rev-vdW-DF2//r²SCAN+rVV10 run on SiMe4 adsorbed on Si(100)-(2×1), with one NH2 and one H on each dimer, and every NH2 on the same side of the row, coverage 0.85 per nm², intact (remark: not checked against measurements) finished: adsorption energy, defined as E(adsorbate/surface) − E(surface) − E(free adsorbate) = -0.35 eV
optB88-vdW//rev-vdW-DF2 run on Co(iPr-dad)2 adsorbed on Co/Si-terminated CoSi(100) precovered with 15.4 Si per nm², 1.56 nm² cell, iPr-dad: 1,4-diisopropyl-1,4-diazabutadiene (remark: the same calculation in rev-vdW-DF2 missed its lab check on clean surfaces; the surface itself rearranges; an adsorbed state may be short-lived; the layer is metastable) finished: energy of adsorption (negative = exothermic) = -2.82 eV
optB88-vdW//rev-vdW-DF2 run on IrCl₃* on B-precovered Ir(111), 21.3 B nm⁻², 1.03 nm² cell (remark: the same calculation in rev-vdW-DF2 missed its lab check on clean surfaces; the surface itself rearranges; it may split as it lands; the search may have missed a lower arrangement of the layer) finished: energy of adsorption (negative = exothermic) = -5.39 eV
ωB97M-V//r²SCAN+rVV10 run on Ru(EtCp)2 adsorbed on aminated monoclinic HfO2(001), with 3.8 bridging NH2 and 3.8 bridging OH per nm², coverage 0.95 per nm², intact (remark: not checked against measurements; the surface is metastable, as it has a lower form) finished: adsorption energy, defined as E(adsorbate/surface) − E(surface) − E(free adsorbate) = -1.06 eV
r²SCAN+rVV10//rev-vdW-DF2 run on AlH(CH3)2 adsorbed on Al/Ir-terminated IrAl(110) precovered with 7.8 Cl per nm², 1.02 nm² cell (remark: the same calculation in rev-vdW-DF2 missed its lab check on clean surfaces; an adsorbed state may be short-lived; it may split as it lands) finished: energy of adsorption (negative = exothermic) = -1.93 eV
HSE06-D3//r²SCAN+rVV10 run on SiH2(NEt2)2 adsorbed on fluorinated rutile TiO2(110), with 5.2 terminal F and 5.2 bridging F per nm², coverage 0.65 per nm², intact (remark: not checked against measurements; the program warned about an electronic state; the gap nearly closes, so it's sensitive to the cell and method; depends on the slab's thickness; the surface is metastable, as it has a lower form; at best metastable, as a reacted form is lower in r2SCAN+rVV10) finished: adsorption energy, defined as E(adsorbate/surface) − E(surface) − E(free adsorbate) = -1.02 eV
r²SCAN+rVV10//rev-vdW-DF2 run on CpH adsorbed on Al/Cu-terminated η2-CuAl(001) (axes b < c < a) (remark: the same calculation in rev-vdW-DF2 missed its lab check) finished: energy of adsorption (negative = exothermic) = -1.73 eV, formation energy with CH₄(g) and H₂(g) as reference states = 5.03 eV
rev-vdW-DF2 run on AlH2(Me-amd) adsorbed on Al/Ru-terminated RuAl(110), Me-amd: N,N'-dimethylacetamidinate (remark: this method missed its lab check) finished: energy of adsorption (negative = exothermic) = -3.94 eV, formation energy (reference phases: Al(s), CH₄(g), NH₃(g), H₂(g)) = 0.16 eV
optB88-vdW//rev-vdW-DF2 run on Al(CH₃)₃ adsorbed on Al-terminated Al₃Ti(110) precovered with 8.6 Br per nm², 1.4 nm² cell (remark: the same calculation in rev-vdW-DF2 missed its lab check on clean surfaces; the surface itself rearranges; the layer rearranges into a lower form than its reference; an adsorbed state may be short-lived; it may split as it lands; the layer has a lower arrangement that the search missed; may include a further rebuilding of the surface) finished: energy of adsorption (negative = exothermic) = -0.62 eV
optB88-vdW//rev-vdW-DF2 run on HCOOH on EtCp-precovered Mo(110) (2.3 EtCp/nm²), 1.75 nm² cell (remark: the same calculation in rev-vdW-DF2 missed its lab check on clean surfaces) finished: energy of adsorption (negative = exothermic) = -1.56 eV
optB88-vdW//rev-vdW-DF2 run on CH₃CHCH₂ adsorbate on the Si-terminated (011) surface of IrSi (axis setting b < a < c) precovered with 5.1 Cl atoms per nm², 1.57 nm² cell (remark: the same calculation in rev-vdW-DF2 missed its lab check on clean surfaces) finished: energy of adsorption (negative = exothermic) = -0.51 eV, adsorption energy relative to that on the clean surface (positive = destabilized) = 0.59 eV
rev-vdW-DF2 run on SiF₄ adsorbed on Si-terminated NbSi₂(101̄2) precovered with 5.2 Cl per nm², 1.53 nm² cell (remark: this method missed its lab check on clean surfaces) finished: energy of adsorption (negative = exothermic) = -0.24 eV, adsorption energy relative to that on the clean surface (positive = destabilized) = -0.02 eV